DFT results

Sn₂GeS₂Se₄, atomically thin sheet; PBEsol; mean electron effective mass: 0.37 m_e
Bi₂S₂Se (Immm, no. 71); PBEsol (remark: doubtful); mean electron effective mass: 0.16 m_e
MgLa₂ZrO₆ (P2₁/c, no. 14); r2SCAN (remark: doubtful); mean electron effective mass: 2.83 m_e
RbSnCl₃ (P2₁/m, no. 11); r²SCAN+D3(BJ)-ATM; mean electron effective mass: 2.70 m_e
LiCu₂TaSe₂S₂ (P2, no. 3); r2SCAN (remark: doubtful); mean electron effective mass: 0.99 m_e
KHgS (C2/m, no. 12); PBEsol; mean electron effective mass: 0.34 m_e
Sc₂MoO₆ (P4₂/mnm, no. 136); PBEsol (remark: doubtful: two programs disagree under PBEsol); mean electron effective mass: 4.14 m_e
YTaN₂O (Pmc2₁, no. 26); rMGGAC (remark: doubtful); mean electron effective mass: 1.06 m_e
Al₂PAs (P2₁/m, no. 11); HSEsol; mean electron effective mass: 0.23 m_e
Rb₂PBr₅ (I4mm, no. 107); WC; mean electron effective mass: 0.65 m_e
K₃Na₃Sb₂ (Cm, no. 8); PBEsol; mean electron effective mass: 0.10 m_e
Bi₃InSb₂Te₉ (Cm, no. 8), atomically thin sheet, 2-layer; r²SCAN+D3(BJ); mean electron effective mass: 0.52 m_e